Relaxed structures from a DFT study of O on C's site next to Ti on Si's site in SiC (P63mc)

They can include metastable forms and reference structures, such as a clean host or a free molecule. Learned potentials proposed many of the starting structures, and made any amorphous part.

A periodic cell (C199OSi199Ti, charge +2), relaxed in r2SCAN:
400
Lattice="15.3894 0 0 -7.6947 13.3276 0 0 0 20.1543" pbc="T T T"
Si 0 0.001 -0.002
Si 6.156 0 -0.002
Si 9.233 0 -0.001
Si 12.311 0.001 0
Si 7.695 2.665 -0.001
Si 10.773 2.665 0
Si -3.078 5.331 -0.002
Si 9.234 5.331 -0.001
Si -4.617 7.997 -0.002
Si 7.695 7.997 -0.001
Si -6.156 10.662 -0.002
Si 0 10.663 -0.002
Si 3.077 10.663 -0.001
Si 6.156 10.663 -0.001
C 0.001 0.002 1.891
C 3.079 0.001 1.889
C 6.156 0 1.889
C 9.234 0.001 1.89
C 12.313 0.003 1.894
C -1.537 2.667 1.892
C 1.54 2.666 1.891
C 4.618 2.666 1.889
C 7.696 2.666 1.889
C 10.775 2.666 1.894
C -3.076 5.331 1.891
C 0.001 5.332 1.891
C 3.08 5.333 1.888
C 6.157 5.332 1.888
C 9.235 5.332 1.889
C -4.616 7.997 1.889
C -1.538 7.997 1.889
C 1.54 7.998 1.889
C 4.618 7.998 1.888
C 7.696 7.998 1.889
C -6.155 10.663 1.889
C -3.078 10.663 1.889
C 0 10.663 1.889
C 3.079 10.663 1.889
C 6.157 10.663 1.889
Si 0.001 1.778 2.514
Si 3.081 1.777 2.512
Si 6.158 1.777 2.515
Si 9.234 1.777 2.516
Si 12.315 1.779 2.52
Si -1.539 4.443 2.514
Si 1.543 4.445 2.509
Si 4.62 4.444 2.514
Si 7.696 4.443 2.516
Si 10.772 4.444 2.516
Si -3.078 7.11 2.515
Si 0.001 7.112 2.512
Si 3.08 7.111 2.514
Si 6.157 7.109 2.516
Si 9.234 7.109 2.517
Si -4.616 9.774 2.516
Si -1.539 9.775 2.516
Si 1.54 9.776 2.515
Si 4.618 9.775 2.516
Si 7.695 9.774 2.517
Si -6.154 12.439 2.515
Si -3.077 12.439 2.516
Si 0 12.44 2.516
Si 3.077 12.44 2.516
Si 6.156 12.439 2.516
C 0.003 1.78 4.424
C 3.083 1.777 4.415
C 6.158 1.777 4.414
C 9.236 1.777 4.415
C 12.32 1.782 4.432
C -1.535 4.444 4.424
C 1.544 4.446 4.413
C 4.62 4.444 4.413
C 7.697 4.443 4.415
C 10.774 4.443 4.416
C -3.077 7.11 4.414
C 0.002 7.113 4.415
C 3.08 7.111 4.413
C 6.158 7.109 4.414
C 9.235 7.109 4.415
C -4.616 9.774 4.414
C -1.538 9.774 4.415
C 1.54 9.777 4.414
C 4.618 9.776 4.415
C 7.695 9.775 4.415
C -6.154 12.44 4.414
C -3.077 12.44 4.415
C 0 12.44 4.415
C 3.079 12.442 4.415
C 6.157 12.441 4.416
Si 6.157 0 5.034
Si 9.233 0 5.035
Si -1.532 2.67 5.032
Si 1.55 2.667 5.01
Si 4.625 2.667 5.03
Si 7.697 2.666 5.033
Si 10.769 2.668 5.033
Si -3.082 5.337 5.029
Si 0.007 5.341 5.01
Si 3.088 5.337 5.027
Si 6.161 5.334 5.033
Si 9.233 5.333 5.035
Si -4.618 7.999 5.033
Si -1.541 8.001 5.032
Si 1.544 8.003 5.03
Si 4.621 8 5.033
Si 7.696 7.998 5.035
Si -6.155 10.66 5.033
Si -3.078 10.662 5.034
Si 0 10.664 5.034
Si 3.079 10.664 5.033
Si 6.157 10.661 5.035
Si -7.692 13.322 5.029
Si -4.614 13.325 5.032
Si 4.616 13.324 5.033
C 3.077 0.003 6.928
C 6.155 0 6.927
C 9.232 -0.001 6.927
C 12.308 0 6.925
C 1.556 2.67 6.933
C 4.623 2.666 6.924
C 7.696 2.664 6.925
C 10.771 2.663 6.925
C -3.078 5.336 6.925
C 0.012 5.344 6.933
C 3.087 5.336 6.925
C 6.16 5.332 6.926
C 9.236 5.331 6.929
C -4.616 7.998 6.926
C -1.537 7.995 6.928
C 1.542 8.003 6.924
C 4.62 8 6.926
C 7.697 7.998 6.927
C -6.154 10.662 6.926
C -3.078 10.662 6.927
C -0.001 10.662 6.927
C 3.077 10.664 6.925
C 6.156 10.665 6.929
C -7.691 13.326 6.925
C -1.517 2.678 7.006
Si 0.046 3.581 7.411
Si 1.54 0.879 7.543
Si 3.107 3.566 7.543
Si -1.547 6.226 7.543
Si 1.563 6.239 7.543
Si 4.621 0.888 7.554
Si 7.693 0.888 7.557
Si 10.766 0.885 7.558
Si 13.849 0.851 7.552
Si 6.163 3.557 7.553
Si 9.228 3.555 7.558
Si 12.277 3.572 7.552
Si 4.63 6.228 7.554
Si 7.697 6.223 7.557
Si 10.766 6.227 7.556
Si -3.081 8.887 7.554
Si 0.001 8.89 7.554
Si 3.084 8.891 7.553
Si 6.159 8.886 7.557
Si 9.234 8.886 7.556
Si -4.617 11.548 7.554
Si 4.615 11.545 7.558
Si 7.698 11.542 7.556
Si -1.54 11.551 7.556
Si 1.537 11.55 7.557
C 13.834 0.792 9.436
C 1.513 0.917 9.445
C 3.095 3.569 9.444
C 12.22 3.588 9.436
O 0.192 3.665 9.387
C -1.528 6.184 9.445
C 1.561 6.228 9.444
C 4.612 0.891 9.452
C 7.687 0.887 9.454
C 10.761 0.882 9.454
C 6.156 3.558 9.451
C 9.215 3.553 9.455
C 4.625 6.225 9.451
C 7.696 6.222 9.453
C 10.768 6.23 9.454
C -3.077 8.879 9.452
C -0.001 8.88 9.452
C 3.081 8.883 9.451
C 6.158 8.886 9.453
C 9.234 8.886 9.453
C -1.542 11.549 9.453
C 1.534 11.546 9.454
C 4.606 11.535 9.455
C 7.701 11.542 9.454
C -4.622 11.555 9.452
Ti -1.501 2.688 9.983
Si 1.675 2.631 10.104
Si 4.643 2.661 10.082
Si 7.686 2.661 10.082
Si 10.731 2.65 10.09
Si 3.105 5.347 10.087
Si 6.163 5.334 10.08
Si 9.228 5.331 10.081
Si 12.287 5.343 10.095
Si 0.038 5.467 10.104
Si -1.539 8.007 10.082
Si 1.548 8.022 10.082
Si 4.623 8.002 10.08
Si 7.695 7.997 10.079
Si 10.768 8.002 10.082
Si -3.077 10.663 10.079
Si -0.005 10.664 10.079
Si 3.069 10.657 10.082
Si 6.153 10.657 10.081
Si 9.236 10.655 10.082
Si -4.608 13.323 10.082
Si -1.54 13.323 10.079
Si 1.525 13.32 10.081
Si 4.583 13.3 10.09
Si 7.692 13.301 10.095
C 1.522 2.678 11.943
C 0.002 5.311 11.943
C 3.072 0.001 11.964
C 6.151 -0.001 11.966
C 4.614 2.667 11.965
C 7.689 2.664 11.968
C 10.761 2.662 11.97
C 13.843 2.662 11.99
C 3.081 5.334 11.965
C 6.156 5.332 11.966
C 9.231 5.331 11.967
C 12.305 5.333 11.97
C -1.542 7.991 11.964
C 1.538 7.994 11.965
C 4.617 7.997 11.966
C 7.694 7.997 11.966
C 10.77 7.997 11.968
C -3.082 10.66 11.965
C -0.004 10.659 11.966
C 3.073 10.658 11.968
C 6.154 10.661 11.967
C 9.233 10.66 11.968
C 1.533 13.324 11.968
C 4.608 13.32 11.97
C 7.693 13.322 11.97
Si -0.008 1.762 12.601
Si 3.088 1.77 12.601
Si 6.156 1.773 12.603
Si 9.222 1.772 12.606
Si 12.29 1.765 12.601
Si -1.556 4.444 12.601
Si 4.624 4.444 12.603
Si 7.693 4.441 12.602
Si 10.761 4.44 12.605
Si 1.552 4.451 12.603
Si -3.086 7.112 12.605
Si -0.001 7.121 12.601
Si 3.083 7.114 12.603
Si 6.157 7.109 12.601
Si 9.23 7.108 12.602
Si -4.619 9.773 12.603
Si -1.542 9.776 12.601
Si 1.535 9.776 12.603
Si 4.614 9.773 12.602
Si 7.693 9.771 12.602
Si -6.156 12.43 12.605
Si -3.078 12.436 12.601
Si -0.005 12.437 12.602
Si 3.067 12.432 12.606
Si 6.148 12.431 12.605
C 0.001 1.776 14.488
C 3.072 1.779 14.486
C 6.152 1.776 14.494
C 9.229 1.775 14.495
C 12.306 1.774 14.492
C -1.54 4.445 14.488
C 1.537 4.442 14.486
C 4.616 4.443 14.492
C 7.693 4.442 14.494
C 10.77 4.441 14.494
C -3.081 7.108 14.493
C -0.001 7.102 14.486
C 3.077 7.108 14.492
C 6.155 7.108 14.493
C 9.232 7.107 14.494
C -4.619 9.773 14.494
C -1.541 9.771 14.492
C 1.536 9.771 14.494
C 4.615 9.773 14.494
C 7.693 9.773 14.494
C -6.158 12.437 14.493
C -3.082 12.439 14.492
C -0.004 12.437 14.494
C 3.073 12.437 14.495
C 6.153 12.439 14.494
Si 1.537 2.665 15.119
Si 4.617 2.667 15.118
Si 7.692 2.665 15.121
Si 10.767 2.664 15.121
Si 13.846 2.663 15.114
Si -0.002 5.33 15.119
Si 3.08 5.333 15.119
Si 6.156 5.332 15.119
Si 9.231 5.331 15.12
Si 12.306 5.332 15.12
Si -1.543 7.996 15.118
Si 1.54 7.996 15.118
Si 4.618 7.997 15.119
Si 7.693 7.996 15.119
Si 10.769 7.997 15.12
Si -3.081 10.661 15.119
Si -0.003 10.661 15.12
Si 3.076 10.66 15.121
Si 6.154 10.66 15.12
Si 9.231 10.659 15.12
Si -4.62 13.325 15.118
Si -1.542 13.326 15.12
Si 1.535 13.326 15.121
Si 4.612 13.324 15.121
Si 7.693 13.323 15.12
C -0.002 0.001 17.005
C 3.076 0.001 17.003
C 6.154 0 17.005
C 9.232 -0.001 17.007
C 12.31 0 17.006
C -1.54 2.665 17.001
C 1.537 2.666 17.003
C 4.614 2.665 17.003
C 7.693 2.665 17.006
C 10.771 2.665 17.006
C -3.078 5.33 17.005
C -0.001 5.33 17.003
C 3.076 5.33 17.004
C 6.155 5.331 17.005
C 9.233 5.33 17.006
C -4.618 7.996 17.006
C -1.539 7.995 17.003
C 1.537 7.995 17.003
C 4.616 7.996 17.005
C 7.694 7.996 17.006
C -6.157 10.662 17.006
C -3.079 10.662 17.005
C -0.002 10.661 17.005
C 3.076 10.661 17.006
C 6.154 10.662 17.006
Si 1.538 0.888 17.635
Si 4.616 0.888 17.636
Si 7.693 0.888 17.637
Si 10.771 0.888 17.638
Si 13.848 0.888 17.636
Si -0.002 3.553 17.635
Si 3.077 3.554 17.636
Si 6.155 3.554 17.636
Si 9.232 3.554 17.638
Si 12.31 3.553 17.636
Si -1.54 6.219 17.635
Si 1.538 6.22 17.636
Si 4.617 6.22 17.636
Si 7.694 6.22 17.637
Si 10.771 6.219 17.637
Si -3.079 8.885 17.636
Si -0.001 8.885 17.636
Si 3.077 8.885 17.636
Si 6.155 8.885 17.637
Si 9.232 8.885 17.637
Si 7.693 11.55 17.637
Si -4.618 11.55 17.636
Si -1.54 11.55 17.637
Si 1.537 11.55 17.637
Si 4.615 11.55 17.638
C 1.539 0.889 19.531
C 4.616 0.889 19.53
C 7.694 0.889 19.532
C 10.772 0.889 19.533
C 13.85 0.89 19.532
C 0 3.554 19.531
C 3.077 3.554 19.53
C 6.155 3.554 19.531
C 9.234 3.554 19.533
C 12.312 3.554 19.532
C -1.539 6.22 19.531
C 1.539 6.22 19.53
C 4.617 6.22 19.53
C 7.695 6.22 19.531
C 10.773 6.219 19.532
C -3.078 8.885 19.53
C 0 8.885 19.53
C 3.077 8.885 19.531
C 6.156 8.886 19.531
C 9.234 8.885 19.531
C -4.617 11.551 19.53
C -1.539 11.551 19.531
C 1.538 11.551 19.532
C 4.617 11.552 19.533
C 7.694 11.552 19.532
Si 3.078 0 20.151
Si -1.539 2.666 20.152
Si 1.539 2.666 20.151
Si 4.617 2.666 20.151
Si 0 5.332 20.151
Si 3.079 5.332 20.151
Si 6.156 5.331 20.152
Si -1.539 7.998 20.151
Si 1.539 7.998 20.151
Si 4.617 7.997 20.152
Si -3.078 10.663 20.152

A periodic cell (C199OSi199Ti, charge +1, net moment 1 μB), relaxed in r2SCAN:
400
Lattice="15.3894 0 0 -7.6947 13.3276 0 0 0 20.1543" pbc="T T T"
Si -0.001 0.001 -0.001
Si 9.233 0 -0.002
Si 12.311 0.001 0
Si -1.54 2.665 -0.001
Si 1.538 2.665 -0.002
Si 7.694 2.666 -0.002
Si 10.773 2.665 0
Si -3.078 5.33 -0.001
Si -0.001 5.331 -0.002
Si 9.233 5.331 -0.001
Si 7.695 7.997 -0.001
Si 3.077 10.662 -0.002
Si 6.155 10.663 -0.001
C 0 0.002 1.893
C 3.079 0.001 1.888
C 6.156 0 1.888
C 9.233 0 1.888
C 12.312 0.003 1.894
C -1.538 2.667 1.894
C 1.538 2.666 1.893
C 4.617 2.666 1.889
C 7.695 2.666 1.888
C 10.775 2.665 1.894
C -3.076 5.331 1.893
C 0 5.331 1.893
C 3.079 5.332 1.889
C 6.157 5.332 1.889
C 9.234 5.332 1.889
C -4.617 7.997 1.888
C -1.538 7.997 1.888
C 1.539 7.997 1.889
C 4.618 7.998 1.889
C 7.695 7.997 1.889
C -6.156 10.663 1.888
C -3.078 10.663 1.888
C 0 10.663 1.888
C 3.078 10.663 1.888
C 6.156 10.663 1.889
Si -0.002 1.778 2.52
Si 3.08 1.777 2.515
Si 6.157 1.777 2.516
Si 9.233 1.776 2.517
Si 12.315 1.779 2.524
Si -1.539 4.441 2.52
Si 1.542 4.444 2.513
Si 4.619 4.443 2.515
Si 7.696 4.443 2.517
Si 10.772 4.443 2.518
Si -3.078 7.11 2.515
Si 0 7.11 2.515
Si 3.08 7.11 2.515
Si 6.157 7.109 2.517
Si 9.234 7.109 2.517
Si -4.616 9.774 2.516
Si -1.539 9.775 2.517
Si 1.539 9.776 2.516
Si 4.617 9.775 2.517
Si 7.695 9.774 2.517
Si -6.154 12.438 2.515
Si -3.077 12.439 2.517
Si 0 12.44 2.517
Si 3.077 12.44 2.517
Si 6.156 12.438 2.518
C 0 1.78 4.43
C 3.081 1.777 4.417
C 6.157 1.777 4.413
C 9.234 1.776 4.412
C 12.319 1.782 4.435
C -1.537 4.442 4.43
C 1.543 4.445 4.415
C 4.62 4.443 4.414
C 7.696 4.443 4.415
C 10.773 4.444 4.415
C -3.077 7.111 4.411
C 0.001 7.111 4.417
C 3.08 7.11 4.414
C 6.157 7.109 4.415
C 9.235 7.109 4.415
C -4.616 9.775 4.412
C -1.538 9.774 4.415
C 1.539 9.776 4.413
C 4.618 9.775 4.415
C 7.695 9.775 4.415
C -6.153 12.439 4.411
C -3.077 12.44 4.415
C 0 12.439 4.415
C 3.077 12.44 4.412
C 6.157 12.44 4.415
Si 6.157 0 5.036
Si 9.233 0 5.037
Si 1.547 2.667 5.02
Si 4.623 2.667 5.032
Si 7.696 2.666 5.035
Si 10.767 2.667 5.036
Si -3.083 5.339 5.031
Si 0.005 5.338 5.02
Si 3.086 5.336 5.03
Si 6.16 5.333 5.035
Si 9.234 5.333 5.038
Si -4.618 7.999 5.034
Si -1.541 8 5.034
Si 1.543 8.002 5.032
Si 4.62 8 5.035
Si 7.696 7.998 5.037
Si -6.154 10.661 5.034
Si -3.078 10.662 5.035
Si 0 10.664 5.036
Si 3.078 10.664 5.035
Si 6.157 10.662 5.038
Si -7.691 13.319 5.031
Si -4.615 13.325 5.034
Si 4.615 13.323 5.036
Si -1.535 2.668 5.055
C 3.077 0.003 6.928
C 6.155 0 6.927
C 9.233 0 6.927
C 1.555 2.67 6.936
C 4.623 2.665 6.924
C 7.694 2.664 6.924
C 10.766 2.662 6.919
C -3.081 5.344 6.917
C 0.012 5.343 6.936
C 3.086 5.336 6.926
C 6.159 5.332 6.926
C 9.235 5.332 6.929
C -4.616 8.001 6.924
C -1.537 7.995 6.928
C 1.542 8.002 6.924
C 4.619 8 6.926
C 7.697 7.998 6.927
C -6.152 10.661 6.924
C -3.077 10.663 6.927
C -0.001 10.662 6.927
C 3.076 10.663 6.924
C 6.157 10.664 6.929
C -7.685 13.319 6.917
C 4.61 13.324 6.919
C -1.52 2.677 7.032
Si 0.049 3.583 7.45
Si 1.537 0.88 7.547
Si 3.105 3.564 7.547
Si -1.548 6.223 7.547
Si 1.561 6.239 7.547
Si 13.851 0.829 7.566
Si 4.62 0.888 7.555
Si 7.694 0.888 7.558
Si 10.77 0.888 7.56
Si 6.162 3.556 7.555
Si 9.227 3.554 7.562
Si 12.26 3.585 7.566
Si 4.629 6.227 7.556
Si 7.698 6.222 7.558
Si 10.767 6.231 7.56
Si -3.08 8.886 7.555
Si 0 8.889 7.555
Si 3.083 8.89 7.555
Si 6.159 8.887 7.558
Si 9.235 8.886 7.558
Si -4.617 11.548 7.555
Si 4.613 11.545 7.562
Si 7.701 11.54 7.56
Si -1.539 11.551 7.557
Si 1.538 11.551 7.558
C 13.849 0.71 9.414
C 1.51 0.921 9.446
C 3.1 3.568 9.446
C 12.156 3.642 9.414
O 0.256 3.702 9.365
C -1.526 6.179 9.446
C 1.562 6.233 9.446
C 4.613 0.891 9.453
C 7.689 0.887 9.454
C 10.768 0.886 9.453
C 6.153 3.558 9.451
C 9.202 3.553 9.455
C 4.625 6.225 9.452
C 7.694 6.223 9.453
C 10.76 6.248 9.455
C -3.076 8.88 9.452
C 0 8.881 9.453
C 3.079 8.881 9.451
C 6.158 8.884 9.453
C 9.235 8.886 9.453
C -1.541 11.55 9.453
C 1.534 11.547 9.454
C 4.6 11.524 9.455
C 7.713 11.525 9.455
C -4.621 11.556 9.452
Ti -1.539 2.666 9.849
Si 3.081 0 10.081
Si 1.657 2.647 10.1
Si 4.64 2.663 10.082
Si 7.683 2.663 10.081
Si 10.737 2.666 10.085
Si 3.103 5.346 10.086
Si 6.162 5.334 10.079
Si 9.229 5.333 10.079
Si 12.273 5.346 10.094
Si 0.043 5.443 10.099
Si -1.537 8 10.081
Si 1.548 8.018 10.082
Si 4.622 8.001 10.079
Si 7.696 7.998 10.079
Si 10.765 8.006 10.083
Si -3.076 10.663 10.079
Si -0.003 10.664 10.079
Si 3.07 10.654 10.081
Si 6.154 10.657 10.079
Si 9.238 10.651 10.083
Si -1.539 13.325 10.079
Si 1.534 13.325 10.079
Si 4.599 13.297 10.085
Si 7.688 13.288 10.094
C 1.524 2.681 11.941
C 0.006 5.311 11.941
C 3.072 0.002 11.964
C 6.152 -0.001 11.966
C 4.615 2.667 11.966
C 7.689 2.664 11.969
C 10.763 2.664 11.968
C 13.844 2.662 11.992
C -3.081 5.335 11.972
C 3.083 5.334 11.965
C 6.157 5.332 11.966
C 9.232 5.332 11.967
C -4.617 7.999 11.97
C -1.54 7.991 11.964
C 1.539 7.995 11.966
C 4.618 7.998 11.966
C 7.695 7.997 11.967
C -6.154 10.661 11.97
C -3.08 10.661 11.966
C -0.003 10.66 11.966
C 3.073 10.658 11.969
C 6.155 10.661 11.967
C -7.693 13.323 11.972
C 1.535 13.326 11.967
C 4.611 13.32 11.968
Si -0.03 1.782 12.586
Si 3.081 1.774 12.597
Si 6.156 1.775 12.602
Si 9.23 1.775 12.601
Si 12.317 1.781 12.587
Si -1.55 4.415 12.586
Si 1.549 4.449 12.6
Si 4.624 4.444 12.601
Si 7.695 4.441 12.6
Si 10.768 4.439 12.6
Si -3.084 7.107 12.604
Si -0.001 7.113 12.597
Si 3.082 7.114 12.601
Si 6.158 7.11 12.599
Si 9.233 7.108 12.6
Si -4.619 9.773 12.603
Si -1.541 9.774 12.599
Si 1.537 9.776 12.602
Si 4.616 9.775 12.6
Si 7.694 9.773 12.6
Si -6.16 12.435 12.604
Si -3.079 12.438 12.599
Si -0.002 12.438 12.599
Si 3.074 12.437 12.601
Si 6.15 12.438 12.6
C 0.004 1.774 14.488
C 3.072 1.78 14.486
C 6.152 1.776 14.494
C 9.229 1.775 14.495
C 12.302 1.772 14.494
C -1.54 4.448 14.488
C 1.537 4.442 14.486
C 4.616 4.443 14.492
C 7.694 4.442 14.493
C 10.771 4.441 14.494
C -3.08 7.109 14.495
C -0.001 7.102 14.486
C 3.078 7.108 14.492
C 6.155 7.108 14.493
C 9.233 7.107 14.494
C -4.618 9.773 14.496
C -1.541 9.772 14.492
C 1.536 9.771 14.494
C 4.615 9.773 14.493
C 7.693 9.774 14.494
C -6.156 12.437 14.495
C -3.081 12.439 14.492
C -0.003 12.438 14.493
C 3.073 12.436 14.495
C 6.153 12.439 14.494
Si -0.001 0 15.116
Si 6.154 -0.001 15.117
Si 9.231 -0.001 15.118
Si 12.307 0.001 15.117
Si 1.533 2.663 15.116
Si 4.615 2.666 15.116
Si 7.693 2.665 15.118
Si 10.771 2.662 15.117
Si 13.846 2.663 15.105
Si -3.079 5.33 15.116
Si -0.006 5.328 15.116
Si 3.078 5.331 15.117
Si 6.157 5.332 15.117
Si 9.233 5.33 15.118
Si -1.542 7.995 15.116
Si 1.538 7.995 15.116
Si 4.618 7.998 15.117
Si 7.694 7.997 15.118
Si 10.77 7.996 15.119
Si -3.08 10.661 15.117
Si -0.002 10.661 15.117
Si 3.076 10.662 15.118
Si 6.154 10.663 15.118
Si 9.232 10.661 15.119
Si -4.62 13.326 15.116
C -0.001 0 17.005
C 3.077 0.002 17.004
C 6.154 0 17.005
C 9.232 -0.001 17.006
C 12.31 -0.001 17.007
C 1.538 2.666 17.003
C 4.614 2.665 17.003
C 7.693 2.665 17.006
C 10.77 2.665 17.007
C 13.849 2.665 17
C -3.079 5.33 17.005
C 0 5.33 17.003
C 3.076 5.33 17.004
C 6.155 5.331 17.005
C 9.233 5.331 17.006
C -4.618 7.996 17.006
C -1.539 7.995 17.004
C 1.537 7.995 17.003
C 4.616 7.996 17.005
C 7.694 7.996 17.006
C -6.157 10.662 17.006
C -3.078 10.662 17.005
C -0.001 10.662 17.005
C 3.077 10.661 17.006
C 6.155 10.662 17.006
Si 1.537 0.889 17.634
Si 4.616 0.888 17.635
Si 7.694 0.888 17.636
Si 10.772 0.888 17.636
Si 13.848 0.889 17.634
Si -0.003 3.553 17.633
Si 3.076 3.554 17.635
Si 6.155 3.554 17.635
Si 9.233 3.554 17.637
Si 12.311 3.553 17.634
Si -1.54 6.218 17.634
Si 1.537 6.219 17.635
Si 4.616 6.22 17.635
Si 7.694 6.22 17.636
Si 10.772 6.219 17.636
Si -3.079 8.885 17.635
Si -0.001 8.885 17.635
Si 3.077 8.885 17.635
Si 6.155 8.885 17.636
Si 9.233 8.885 17.636
Si -4.618 11.551 17.635
Si -1.54 11.551 17.635
Si 1.538 11.55 17.636
Si 4.616 11.551 17.637
Si 7.693 11.551 17.636
C 1.538 0.889 19.531
C 4.616 0.889 19.53
C 7.694 0.889 19.531
C 10.772 0.889 19.533
C 13.85 0.89 19.532
C -0.001 3.554 19.531
C 3.077 3.554 19.531
C 6.155 3.554 19.531
C 9.234 3.554 19.533
C 12.312 3.554 19.532
C -1.539 6.219 19.531
C 1.538 6.219 19.531
C 4.616 6.22 19.53
C 7.695 6.22 19.531
C 10.773 6.219 19.532
C -3.078 8.885 19.53
C 0 8.885 19.53
C 3.077 8.885 19.531
C 6.155 8.885 19.531
C 9.233 8.885 19.531
C -4.617 11.551 19.53
C -1.539 11.551 19.531
C 1.538 11.55 19.531
C 4.616 11.551 19.533
C 7.694 11.552 19.532
Si 3.078 0 20.151
Si 6.156 0 20.152
Si 4.617 2.666 20.152
Si 3.078 5.331 20.151
Si 6.156 5.331 20.152
Si -4.617 7.997 20.152
Si -1.539 7.997 20.151
Si 1.539 7.997 20.152
Si 4.617 7.997 20.152
Si -6.156 10.662 20.152
Si -3.078 10.663 20.152
Si 0 10.663 20.152
